First-principles data

Cd4ZnSeTe4 (R3m, #160), (11-20) face, thickness t = 4.5 Å by LDA => CBM depth below vacuum 3.57 eV
YGaSe2 (R-3m), (11-20) surface, 4.0 Å film by r²SCAN => CBM depth below vacuum 3.11 eV
GaAlSSe2 (Cc, #9), (010) face, thickness t = 17.2 Å by HSE06 => CBM depth below vacuum 3.54 eV
Ag2GeTe3 (Cmc2_1, #36), (110) face, thickness t = 13.2 Å by r²SCAN => CBM depth below vacuum 4.50 eV
GaAl2N3 (C2/m), (100) surface, 6.2 Å film by r²SCAN+D3(BJ) => CBM depth below vacuum 2.64 eV
Nb3SBr7 (P3m1, #156), two-dimensional (2D) nanosheet, 2-layer by HSE06+D3(BJ) (remark: doubtful) => CBM depth below vacuum 5.79 eV
cesium calcium cadmium iodide Cs2CaCdI6 (P-3m1, #164), (10-10) face, thickness t = 21.4 Å by LDA => CBM depth below vacuum 3.38 eV
Ga5NPAs3 (Cm, #8), (010) face, thickness t = 3.8 Å by SG4 => CBM depth below vacuum 3.37 eV
Rh2O3(II), (100) face, thickness t = 3.6 Å by HSE06 => CBM depth below vacuum 3.55 eV
zinc-blende AlAs (F-43m), (110) surface, 16.1 Å film by HSE06@PBE => CBM depth below vacuum 4.05 eV; vs experiment: AlAs (zincblende, F-43m): electron affinity 3.5 eV (298 K)
AuSbS2 (P-1, #2), (010) face, thickness t = 11.6 Å by HSE06 => CBM depth below vacuum 4.23 eV
CuP2BiSe6 (R-3, #148), two-dimensional (2D) nanosheet, 2-layer by vdW-DF-cx => CBM depth below vacuum 4.13 eV
Ga3PAs2 (Cc), (010) surface, 11.8 Å film by PBEsol => CBM depth below vacuum 4.19 eV
cesium sodium chromium fluoride Cs2NaCrF6 (Fm-3m, #225), (110) face, thickness t = 12.2 Å by r²SCAN+rVV10 => CBM depth below vacuum 2.28 eV
scandium bismuth sulfide ScBiS3 (P2_1/m, #11), (100) face, thickness t = 12.2 Å by HISS+SOC => CBM depth below vacuum 6.30 eV
lutetium titanium oxide Lu2TiO5 (Cmcm, #63), (001) face, thickness t = 5.1 Å by HSE03 => CBM depth below vacuum 1.41 eV
cesium titanium telluride CsTiTe2 (C2/c, #15), (001) face, thickness t = 8.8 Å by r²SCAN => CBM depth below vacuum 4.04 eV
wurtzite LiBr (P63mc), (10-10) surface, 3.6 Å film by LDA => CBM depth below vacuum 2.36 eV
Ba-Mg-Bi compound Ba2MgBi2 (Cmc2_1, #36), (100) face, thickness t = 7.5 Å by HSEsol => CBM depth below vacuum 3.21 eV
SrMgZn2F8 (Cmmm), (010) surface, 7.0 Å film by HSE06 => CBM depth below vacuum 2.59 eV
SrSbS2I (P2_1/m, #11), (010) face, thickness t = 13.1 Å by HISS => CBM depth below vacuum 2.87 eV
CaCu2GeSe4 (I-42m), (100) surface, 15.2 Å film by LDA => CBM depth below vacuum 4.37 eV
aluminum selenide AlSe (P6_3mc, #186), two-dimensional (2D) nanosheet, 1-layer by r²SCAN => CBM depth below vacuum 3.74 eV
sodium lithium lead antimonide Na2Li2PbSb2 (R-3m, #166), (10-11) face, thickness t = 8.4 Å by PBEsol => CBM depth below vacuum 3.31 eV